Simulation summary

Crystal & Space group & Theory & Total magnetic moment per atom [μ_B/atom] \\
\hline
LaFe4Ge6 & I-42m & DFT (r2SCAN) & 0.00 \\